Computed values

A sheet of RuI3 (space group P-31m) (2 layers) was studied in DFT-r2SCAN, where its DOS near E$_F$ (about ±0.2 eV) equals 0.737 states/eV per atom, its spin polarization around the Fermi energy equals -85.80 % and its largest atomic spin magnetic moment equals 0.661 μ_B.
Within DFT-PBEsol, a HfNiAs$_2$(100) slab (space group P4/nmm) (7.6 Å film) is found to have a DOS near E$_F$ (about ±0.2 eV) of 0.746 states/eV per atom.
a GaZnCuIr(100) slab (space group I-4m2) (5.7 Å film) was studied in vdW-DF-C09 (remark: doubtful), where its DOS near E$_F$ (about ±0.2 eV) equals 0.425 states/eV per atom.
Within DFT-HSE06, a Ti$_2$Sr$_3$O$_6$(101) slab (space group I4/mmm) (7.6 Å film) is found to have a DOS near E$_F$ (about ±0.2 eV) of 0.368 states/eV per atom.
Within HISS, a Cu$_3$Ag$_4$(001) slab (space group C2/m) (22.6 Å film) is found to have a DOS near E$_F$ (about ±0.2 eV) of 0.222 states/eV per atom.
a Pt$_2$Rh$_5$(101) slab (space group I4/mmm) (8.0 Å film) was studied in DFT-r2SCAN, where its DOS near E$_F$ (about ±0.2 eV) equals 1.632 states/eV per atom.
Within DFT-PBEsol, a Ti$_2$Zr$_2$C$_3$(010) slab (space group C2/m) (6.5 Å film) is found to have a DOS near E$_F$ (about ±0.2 eV) of 0.678 states/eV per atom.
Within WC, NpYSb$_2$ (space group P4/mmm) is found to have a DOS near E$_F$ (about ±0.2 eV) of 2.008 states/eV per atom, a Fermi velocity averaged over the Fermi surface of 0.892 10⁵ m/s, a spin polarization around the Fermi energy of 92.93 % and a largest atomic spin magnetic moment of 3.622 μ_B.
A film, in (100) orientation, of PdRhLaP$_2$ (about 8 Å thick (on the ordered crystal's own axes)) was studied in DFT-r2SCAN, where its DOS near E$_F$ (about ±0.2 eV) equals 0.548 states/eV per atom.
Within DFT (LDA), a Ni$_6$TiGe$_6$(10-11) slab (space group P6/mmm) (11.3 Å film) is found to have a DOS near E$_F$ (about ±0.2 eV) of 0.801 states/eV per atom and a largest atomic spin magnetic moment of 0.000 μ_B.
a Ga$_3$NiSr(100) slab (space group I4mm) (8.5 Å film) was studied in HSE12s, where its DOS near E$_F$ (about ±0.2 eV) equals 0.467 states/eV per atom.
A film, in (11-20) orientation, of CuAuBa$_2$ (about 9 Å thick) was studied in DFT (LDA), where its DOS near E$_F$ (about ±0.2 eV) equals 0.702 states/eV per atom.